Computed values

| Compound | Space group | Case | Theory | Lattice thermal conductivity along c at 300 K by the Boltzmann equation in HSE06 [W/(m K)] |
|---|---|---|---|---|
| Ga<sub>2</sub>SnTe | I-42d | temperature: 300 | HSE06 | 7.67 |